First-principles data

Nb3As2Se5 (P42/mnm) / r2SCAN meta-GGA / formation energy: -0.78 eV per atom
Pb2SnTeSe2 (P-3m1) / r²SCAN+rVV10 / density: 7.59 g/cm³ / energy above competing phases: 27 meV/atom / cohesive energy: 3.45 eV/atom
NaSbBr2F4 (P42/m) / r²SCAN, of the electrons alone, at long wavelengths / refractive index: 1.562 / birefringence: 0.150
CsYTe2 (R3m) / HSE06 hybrid DFT / computed least direct gap: 2.53 eV
Ge(NH3)Br2 (Cm) / HSE06 hybrid DFT / computed least direct gap: 3.58 eV
Li3TbBi2 (P-3m1) / PBEsol, Reuss's bound at 300 K / Reuss bulk modulus at 300 K by PBEsol: 39 GPa
In3Se2Cl5 (R3) / r²SCAN+rVV10 / formation energy: -1.19 eV per atom
La2ThBe3Si3 (P63/mcm) / r2SCAN meta-GGA / net magnetic moment: 0.00 μB per atom
BaBrO2(ClO2) (Cm) / DD-r²SCANH with spin-orbit coupling / excess of the least direct gap over the band gap by DD-r2SCANH: 0.03 eV
NiSi2P3 (Imm2) / r2SCAN meta-GGA / plasma energy in r2SCAN: 2.63 eV / resistivity at 300 K of a square wire 8 nm wide in r2SCAN: 33.3 μΩ cm / phonon-limited resistivity at 77 K by Ziman's formula in r2SCAN: 5.07 μΩ cm / rise of the phonon-limited resistivity with temperature at 300 K: 0.39 % per K / Drude lifetime of the electrons at 300 K in r2SCAN: 20.6 fs / ratio of the highest to the lowest resistivity by direction in r2SCAN: 2.38
ordered Mg0.75Zn0.25O (Pmn21) / r2SCAN meta-GGA / density-of-states mass of the electrons: 0.35 mₑ / electron mass in the lightest direction: 0.35 mₑ / electron mass in the heaviest direction: 0.36 mₑ / electrons' distance to the next band at their edge: 3.91 eV / density-of-states mass of the holes: 3.65 mₑ / hole mass in the lightest direction: 1.62 mₑ
RbSbTe2 (R-3m), temperature: 300 / PET-OMAD, anharmonic (SCPH), static frequency at 300 K (on a structure that the potential relaxed and DFT didn't) / static frequency of the lowest optical mode at Γ at 300 K by SCPH in a learned potential: 53 cm⁻¹
NaTaMoO6 (Cm) / r²SCAN+rVV10 (remark: without LO-TO splitting) / highest zone-center phonon frequency: 959 cm⁻¹
ScGa2AsO6 (P-3) / r²SCAN+D4 / net magnetic moment: 0.00 μB per atom
LiSc(SO4)2 (R3) / r²SCAN+rVV10 / computed band gap: 5.22 eV
BiSbTeS2 (R3m), start: r²SCAN / G₀W₀@r²SCAN / least direct gap by G0W0 from r2SCAN: 1.14 eV / excess of the least direct gap over the band gap by G0W0 from r2SCAN: 0.00 eV
CaPd3 (Pm-3m) / phonons alone in r²SCAN, at 300 K / mean free path of electrons at 300 K in r2SCAN: 16.6 nm
LaTeCl (Pnma) / r²SCAN+rVV10 / largest Brillouin figure n⁷p²/ρv: 361.6 10⁻⁹ m² s/kg / change of the mean refractive index with pressure: 10.74 10⁻³ per GPa / largest stress-optic coefficient: 11.1 per TPa / largest acousto-optic figure of merit for longitudinal sound: 9.38 10⁻¹⁵ s³/kg
Rb2CaSn3O8 (R-3m) / r2SCAN meta-GGA (remark: without LO-TO splitting) / highest zone-center phonon frequency: 555 cm⁻¹
1T-Lu2CCl2 / r²SCAN+rVV10 / mean electron mass within the layers: 0.33 mₑ
Li2CaN2 (I4/mmm) / r2SCAN meta-GGA / net magnetic moment: 0.00 μB per atom
K4Ba2Bi2O (I4/mmm) / r²SCAN+rVV10 / volume: 33.7 Å³ per atom
LaCuGe2 (Cmcm) / r2SCAN meta-GGA / spin polarisation of the current, negative for the minority spin: 0.0 % / lowest plasma frequency of any direction: 2.60 eV / highest plasma frequency of any direction: 3.92 eV / resistivity times mean free path: 26.3 10⁻¹⁶ Ω m² / resistivity times mean free path, along the best axis: 22.6 10⁻¹⁶ Ω m² / resistivity times mean free path, along the worst axis: 36.0 10⁻¹⁶ Ω m²
Ti2TcRh (Fm-3m) / DFT (PBEsol) / density: 8.59 g/cm³ / states at Fermi level: 0.33 per eV per atom